Calculated properties

Compound & Space group & Case & Functional & Result \\
\hline
orthorhombic CMo₂ & - & under biaxial strain of +1.5% in the (100) plane, other dimensions fixed & HISS & density of electronic states g(E) within roughly 0.4 eV on either side of the Fermi level 0.401 states/eV per atom; E(ε) − E(0) 12.72 meV per atom; average in-plane stress (σ_xx + σ_yy)/2 (tensile > 0) 10.91 GPa \\
HfMo₆P₄ & P6̄m2, No. 187 & at 3 GPa & r²SCAN & density of electronic states g(E) within roughly 0.4 eV on either side of the Fermi level 0.614 states/eV per atom \\
NbSn4S8Se2 & P3m1 & - & BEEF-vdW & density of electronic states g(E) within roughly 0.4 eV on either side of the Fermi level 0.168 states/eV per atom \\
AlCl₆Ni & C2/m, No. 12 & - & PBEsol+SOC & density of electronic states g(E) within roughly 0.4 eV on either side of the Fermi level 0.340 states/eV per atom; max. atomic spin moment m_s 0.660 Bohr magnetons; magnitude of the largest atomic orbital magnetic moment 0.036 Bohr magnetons \\
La4OsRhFe2Si8 & Cm & - & r²SCAN & density of electronic states g(E) within roughly 0.4 eV on either side of the Fermi level 0.465 states/eV per atom \\
Ir₃Mo & Cmcm, No. 63 & constrained to the MnIr₃ lattice & HISS & density of electronic states g(E) within roughly 0.4 eV on either side of the Fermi level 0.400 states/eV per atom \\
AgSe₃Sn₂ & C2/m, No. 12 & C2/m site ordering & WC & density of electronic states g(E) within roughly 0.4 eV on either side of the Fermi level 0.367 states/eV per atom \\
Hf4Se7Te & P3m1 & -4.5% biaxial strain in the (0001) plane & LDA & density of electronic states g(E) within roughly 0.4 eV on either side of the Fermi level 0.200 states/eV per atom \\